## Ge3Te2O12(100) (P2_13)
r²SCAN results
VBM depth below vacuum: 7.99 eV

## CuGaSi2O6(11-1) (C2/c)
r²SCAN results
VBM depth below vacuum: 5.83 eV

## Na2Ti3O7(001) (P2_1/m)
r²SCAN results
VBM depth below vacuum: 5.37 eV

## BaAg2SiS4(100) (I222)
r2SCAN+rVV10 results
VBM depth below vacuum: 5.26 eV